## atomic F on the Si-terminated C54-TiSi2(111) surface, axes a < b < c, 1.5 F atoms/nm², most stable site
rev-vdW-DF2 results
remark: the clean surface is partly reconstructed
vertical position of F above the clean surface's outermost atoms: 1.84 Å
nearest F–Si separation: 1.65 Å
net Bader charge of F: -0.85 e